Computed values

| Compound | Space group | Case | Theory | Remark | Result |
|---|---|---|---|---|---|
| LaCuPb | P6_3/mmc, #194 | r2SCAN-relaxed structure | HSE06 + Boltzmann transport with a constant mean free path | the same calculation in r2SCAN missed its lab check; the mean Hall coefficient's sign depends on the scattering that is assumed; so anisotropic that a polycrystal's value can lie far from the mean | ordinary weak-field Hall coefficient at 295 K (negative if electron-like) (field along a) -6.29 ×10⁻¹⁰ m³/C; ordinary weak-field Hall coefficient at 295 K (negative if electron-like) (field along c) -1.08 ×10⁻¹⁰ m³/C; ordinary weak-field Hall coefficient at 295 K (negative if electron-like) (averaged over directions) -4.55 ×10⁻¹⁰ m³/C |
| Co | P63/mmc | cleavage through a sheet of Ge on Co sites in the (0001) plane, 4.78 Ge per nm² or 1 per 4 primitive cells of the plane, neutral cell, cut between atomic planes 1.98 Å apart | DFT-PBEsol | - | largest atomic magnetic moment (at a rigid opening of 0.25 Å) 1.71 μB; largest atomic magnetic moment (at a rigid opening of 0.45 Å) 1.74 μB; largest atomic magnetic moment (at a rigid opening of 0.51 Å) 1.74 μB; largest atomic magnetic moment (at a rigid opening of 0.65 Å) 1.75 μB; largest atomic magnetic moment (at a rigid opening of 0.9 Å) 1.76 μB; largest atomic magnetic moment (at a rigid opening of 1.4 Å) 1.77 μB |
| amorphous indium gallium zinc oxide with an atomic ratio of In:Ga:Zn = 1:3:6 | - | H atom (neighbours In at 1.76 Å (which has 4 O), Zn at 1.93 Å (3 O); nearest O at 2.41 and 2.43 Å) at an O vacancy holding one H (charge -1; as H on metal; the missing O was bonded to 2 In, 1 Ga and 1 Zn; nearest metals In at 2.0 Å, Zn at 2.0 Å, Ga at 2.5 Å, In at 2.6 Å and Zn at 3.1 Å) | DFT-r2SCAN | such values missed their lab check, which had only other elements; a learned potential made the glass; the structure isn't a minimum in HSE06; metals trap two of the electrons, and in HSE06 such forms are almost never as stable as charge +1; includes a lasting rearrangement of the glass | quadrupole coupling C_Q of ²H 0.061 MHz; field-gradient asymmetry η 0.12 |
| wurtzite GaN alloyed with Ca and Hf at 8.33% and 8.33% of the cation sites, respectively | - | (0001)-oriented film at 0% biaxial strain, single Ga40Ca4Hf4N48 special quasirandom structure | DFT (LDA) | the same calculation in HSE06 missed its lab check | theoretical band gap (counting any defect levels) 1.81 eV |
| zinc-blende Ge0.5Si0.5 | F-43m, #216 | germanium-site tin (SnGe) | DD-RSH-CAM | - | only stable charge 0.00 e |
| Ru(PF3) on CO/Ru(0001) at a precoverage of 5.9 CO/nm² | - | slab cell with a surface area of 1.02 nm² | rev-vdW-DF2 | this method missed its lab check on clean surfaces; a bond is so stretched that an adsorbate may be little more than its pieces; a ligand is bound by another atom than usual | change in adsorption energy from the clean surface (positive if weaker) 0.35 eV |
| H atom elimination from PH2Cl upon gas-phase electron capture to leave the PHCl⁻ anion | - | - | CCSD(T)//ωB97X-D3(BJ) | not checked against measurements | thermochemical threshold energy at 0 K 1.80 eV |
| isolated Cr⁰–Sb⁰ atom pair | - | lowest-lying state found, measured from the free-atom dissociation limit | scalar-relativistic r2SCAN | not checked against measurements | interaction energy (1.3 Å apart) 47.60 eV; interaction energy (1.4 Å apart) 31.22 eV; interaction energy (1.5 Å apart) 20.38 eV; interaction energy (1.6 Å apart) 13.14 eV; interaction energy (1.8 Å apart) 4.545 eV; interaction energy (2 Å apart) 0.638 eV |
| aqueous reaction HOOCCOOH + Hf(OH)3(OHf(OH)3) → Hf(OH)3(OC(O)(C(O)(OH))) + Hf(OH)4 | - | 1 M undissociated species in pure water, implicit solvent only | ωB97M-V/SMD//B3LYP-D4 | checked against only a few measurements | Gibbs energy of reaction at 25 °C -2.2 kJ/mol; electronic energy of reaction 8.0 kJ/mol |
| amorphous In-Zn-O with In:Zn = 1:5 | - | In atom (neighbours O at 2.13, 2.14, 2.15, 2.16 and 2.18 Å; nearest metal Zn at 2.92 Å; 4.47 Å from the defect) at interstitial H (charge 0; as H on metal; nearest metals Zn at 1.8 Å, In at 2.0 Å, Zn at 2.8 Å, Zn at 2.9 Å and Zn at 3.0 Å) | DFT-r2SCAN | a learned potential made the glass; the structure isn't a minimum in HSE06; this form is never the stable one in HSE06 | net s spin on the atom (in its PAW sphere) -0.001 electrons; net p spin on the atom (in its PAW sphere) 0.000 electrons; net d spin on the atom (in its PAW sphere) 0.001 electrons |
| diamond cubic Si | Fd-3m | interstitial Al, in the lowest form on its migration path | DFT-HSE06 | a rival form or path lies close; the same calculation in r2SCAN missed its lab check | isotropic principal value of the elastic dipole (positive if it expands the crystal) (charge +1, Fermi level at the valence band top) 7.7 eV |
| freestanding (001)-oriented Hf0.5Zr0.5O2 thin film 6 cation layers thick, cut from the ferroelectric orthorhombic Pca2_1 phase | - | polar axis c, Hf and Zr in alternate planes, with 2 × (O added as a peroxide) on each face per 26 Å² cell, faces named by its polarization as cut | r2SCAN+rVV10 | not checked against measurements; the film left that phase as it relaxed, and what it became depends on the search | excess energy per surface area (mean of both faces, relative to the crystal and free O2 at 0 K) 2.188 J/m²; energy relative to the bulk monoclinic (P21/c) phase and free O2 at 0 K 641.1 meV per cation; vacuum level at the polarization's positive face minus that at its negative face -1.07 eV |
| zinc-blende AlAs | F-43m | W on Al's site, charge +1, 2 unpaired electrons | DFT-r2SCAN | - | distance from W to As (the 4 nearest As) 2.47 Å; stretching force constant between W and As (the 4 nearest As) 9.4 eV/Å² |
| the gas-phase dissociative ionization e⁻ + Si(OH)2(OEt) → Si(OH)(OEt)⁺ + OH + 2 e⁻ | - | - | B2GP-PLYP-D3(BJ)//ωB97X-D3(BJ) | not checked against measurements | thermochemical threshold energy at 0 K 11.95 eV |
| 4H-silicon carbide | - | V_Si-mediated S_Si diffusion, path: the lowest for long-range travel within one plane, charge -2 | DFT-HSE06 | not checked against measurements | migration barrier 4.66 eV |
| isolated H⁰–Ru⁰ atom pair | - | lowest-energy state found, zero impact parameter, as a function of c.m. collision energy | scalar-relativistic CCSD(T) | not checked against measurements | distance of closest approach (at 1 eV) 1.105 Å; distance of closest approach (at 3 eV) 1.034 Å; distance of closest approach (at 10 eV) 0.890 Å; distance of closest approach (at 30 eV) 0.713 Å; distance of closest approach (at 100 eV) 0.512 Å; distance of closest approach (at 300 eV) 0.3423 Å |
| amorphous indium gallium zinc oxide with an atomic ratio of In:Ga:Zn = 2:1:1 | - | 11 non-hydroxyl O atoms (those within 4 Å of the defect) at interstitial H (charge -1; as a hydroxyl; nearest metals Ga at 2.4 Å, In at 2.5 Å, In at 2.6 Å, Zn at 2.7 Å and In at 3.0 Å) | DFT-r2SCAN | not checked against measurements; a learned potential made the glass; it may ionize in a larger cell; metals trap two of the electrons, and in HSE06 such forms are almost never as stable as charge +1; without the cell's charged background, about 0.2 eV higher per unit of positive charge | mean initial-state O 1s binding-energy shift (relative to the same atoms without the defect) -0.19 eV |
| rutile PtO2 | P42/mnm | r2SCAN structure | r2SCAN + SOC + Boltzmann transport with a constant mean free path | not checked against measurements; it has a gap, or nearly one, in some functional, so may be no metal; the lattice has imaginary phonons at 295 K in one or more functionals | transverse orbital magnetoresistance Δρ/ρ (averaged over three axes, with field times mean free path at 100 T nm) 0.89 %; transverse orbital magnetoresistance Δρ/ρ (averaged over three axes, with field times mean free path at 1000 T nm) 50 %; longitudinal orbital magnetoresistance Δρ/ρ (averaged over three axes, with field times mean free path at 100 T nm) 0.39 %; longitudinal orbital magnetoresistance Δρ/ρ (averaged over three axes, with field times mean free path at 1000 T nm) 13 % |
| amorphous In-Zn-O with In:Zn = 1:1 | - | O atom (bonded to 1 In and 3 Zn; to 1 In and 2 Zn without the defect; 3.71 Å from the defect) at interstitial H (charge -1; as H on metal; nearest metals Zn at 1.6 Å, In at 1.9 Å, Zn at 2.4 Å, Zn at 2.7 Å and In at 2.8 Å) | LAK on r2SCAN geometries | such values missed their lab check; a learned potential made the glass; usually not the lowest form at this charge | quadrupole coupling C_Q of ¹⁷O 2.83 MHz |
| ZrO2 (polar orthorhombic, No. 29) doped with Y and Nb on 3.12% and 3.12% of the cation sites respectively | - | fully relaxed at zero stress, one Zr30YNbO64 special quasirandom structure, uniform switching path that exchanges the polar and spacer layers | HSE06 on r2SCAN+rVV10 geometries | not checked against measurements; the band's highest image may be no saddle; may be too low, as this method's own top may lie elsewhere; another path to the same state is lower | switching barrier 37.5 meV per formula unit |
| gaseous CuCl(C2H4)⁻ | - | doublet, anion of: chloro(ethylene)copper | ωB97X-D3(BJ) | - | Hirshfeld charge on the Cu atom 0.15 e; Hirshfeld charge on the Cl atom -0.57 e; Hirshfeld charge on the ethylene ligand -0.58 e; Hirshfeld spin population on the Cu atom 0.16; Hirshfeld spin population on the Cl atom 0.01; Hirshfeld spin population on the ethylene ligand 0.83 |
| initially unpassivated copper (111) surface with iodine adsorbed to an areal density of 9.1 atoms/nm² | - | reaction I(g) → I(surface), 0.66 nm² slab cell | RPBE//r2SCAN+rVV10 | r2SCAN+rVV10 missed its lab check; a rebuilt layer, which a real surface needn't reach | mean reaction energy (from zero up to this coverage) -1.67 eV |
| ligand exchange [Sn(OH)6]²⁻ + C3H4O4 → [Sn(C3H2O4)(OH)4]²⁻ + 2 H2O in water | - | ligand, in any protonation state: malonate | PBE0-D3(BJ)/SMD//B3LYP-D4 with 12 explicit outer waters | not checked against measurements, and ωB97M-V/SMD's mean absolute error on binding constants is 1.8 log units | log10 of the equilibrium constant at 25 °C 11.1 |
| InGaZnO4 | P2/m | Sn on In's site next to a vacancy of In, with its cations ordered, in its lowest form at each charge | DFT-HSE06 | not checked against measurements | relaxation volume (charge -1, Fermi level at the valence band top) -0.4 Å³; relaxation volume (charge -1, Fermi level at the conduction band bottom) -4.1 Å³ |
| solid Rh(C5Me5)(cod) | - | P21/c molecular solid, 4 f.u. in each primitive cell, hypothetical packing borrowed from the analogous cobalt compound | PBE0-D4//rev-vdW-DF2 | the same calculation in rev-vdW-DF2 missed its lab check on differences between like compounds | static sublimation energy (no vibrations) 96.9 kJ/mol; sublimation enthalpy at 298 K 91.8 kJ/mol; D4 dispersion part of the static sublimation energy 111.6 kJ/mol |
| anatase TiO2 | - | (001) film at +3% biaxial strain, space group P41212, the ideal anatase cell's axes a ≤ b | PBEsol on r2SCAN+rVV10 geometries | this method missed its lab check | optical permittivity along a 6.71; optical permittivity along b 6.71; optical permittivity along c 6.43 |
| 3C polytype of SiC (F-43m) in which germanium substitutes for 1.56% of the silicon atoms (7.6×10²⁰ dopants per cm³) | - | neutral dopants in a periodic supercell, undoped r2SCAN lattice parameters, without SOC | LAK on r2SCAN geometries | the same calculation in HSE06 missed its lab check | theoretical change in the band gap on doping (between the host-like band edges) 0.003 eV |
| gaseous TeH(OSiMe3) | - | name: hydrido(trimethylsiloxo)tellurium | ωB97M-V//ωB97X-D3(BJ) | - | Te 5p share of the extra electron's orbital in the relaxed anion 69 %; O 2p share of the extra electron's orbital in the relaxed anion 21 %; root-mean-square radius of the extra electron's orbital in the relaxed anion 2.1 Å |
| an isolated pair of neutral Ti and Ta atoms | - | lowest electronic state found, relative to the separate atoms | scalar-relativistic MP2 | not checked against measurements; lacks spin-orbit coupling, which matters here; less sure, as one determinant describes the pair poorly | interaction energy (2 Å apart) -3.229 eV |
| a Ga dangling bond (backed by three As) near the interface of HfO2 on GaAs(110) | - | 1.0 Å into the GaAs from interface 1, the upper (110) face of GaAs against HfO2, total charge 0, reaction: Ga• + H2 → Ga-H + H | r2SCAN+rVV10 | one path at one site in one model; the H2 is bound to the site; the released atom ends up bonded, not free; not checked against measurements | energy of the initial state relative to the neutral dangling bond alone and H2 in the gas 0.21 eV; energy of the transition state relative to the neutral dangling bond alone and H2 in the gas 0.92 eV; reaction energy from separated reactants to separated products 1.48 eV |
| the gas-phase dissociative ionization e⁻ + OPh → Ph⁺ + O + 2 e⁻ | - | parent molecule: phenoxyl radical | ωB97M-V//ωB97X-D3(BJ) | not checked against measurements | thermochemical threshold energy at 0 K 13.58 eV |
| the gas-phase ion-pair formation e⁻ + SnCl3(NEt2) → SnCl3⁻ + NEt2⁺ (rearranged) + e⁻ | - | - | r2SCAN-D4//ωB97X-D3(BJ) | not checked against measurements | thermochemical threshold energy at 0 K 3.50 eV |